DFT-r2SCAN run on monoclinic hafnium dioxide, nearest-neighbor N_O–Zr_Hf pair, charge -1, on the O site with 4 Hf at 2.14 to 2.25 Å (remark: such values missed their lab check) finished: initial-state O 1s binding-energy shift from the perfect crystal (mean over 2 atoms 3.9 Å from the defect's centre) = -0.23 eV, initial-state O 1s binding-energy shift from the perfect crystal (one atom 4.1 Å from the defect's centre) = -0.31 eV, initial-state O 1s binding-energy shift from the perfect crystal (one atom 4.7 Å from the defect's centre) = -0.33 eV